Formula & Space group & System & Method & Remark & Result \\
\hline
PbSnO2 & No. 99 & sheet, 2-layer-thick film & PBE0@PBE & - & theoretical band gap 2.75 eV \\
In2ScAlAs4 & P3m1 & (11-20) surface, 6.3 Å film & LDA & - & E_vac − E_VBM 5.08 eV \\
BP & No. 194 & Si substituting for P (Si_P), substitution level 1/18 & rev-vdW-DF2 & doubtful & net spin magnetization integrated over the cell 0.437 μB; largest on-site spin moment 0.049 μB \\
GaAl2 & No. 12 & (100) facet, slab thickness = 21.0 Å & LDA & doubtful: it includes the strain energy of another functional's geometry & surface energy γ 0.87 J/m2 \\
CaGaAl2As & No. 156 & (11-20) facet, slab thickness = 8.5 Å & LDA & - & EA 3.82 eV \\
ordered Hf0.25Zr0.25Ti0.5GeSi & No. 5 & - & PET-OMAD-S (machine-learned potential) & - & formation energy -0.57 eV atom⁻¹ \\
CuSe & No. 59 & sheet, 1-layer & PBE+D3 & doubtful: it includes the strain energy of another functional's geometry & formation energy 0.06 eV atom⁻¹ \\
BN & No. 187 & - & LDA & - & CBM effective mass 0.77 mₑ \\